Calculated properties

[hybrid DFT (HSE06)] orthorhombic Cs₂SeS₂ [Cmc2₁, orthorhombic], neutral vacant Cs site (VCs) (site 1 of 2), simulation box of 40 atoms: net spin moment of the cell = 1 μB, largest spin moment on one atom = 0.147 μB
[hybrid DFT (HSE06)] CdGaAsS [R3m], Cl substituting for S, 1 in 13: calculated widest gap near the Fermi level = 1.202 eV, calculated gap between filled and empty levels = 0.000 eV
[HSE12s+SOC] rhombohedral CoI₃ [R3̄, rhombohedral], 2D slab, 2-layer: electron affinity = 4.2 eV
[r²SCAN+D3(BJ)-ATM] AlPSiS [P3m1], sheet, 2 layers: calculated band gap = 1.2 eV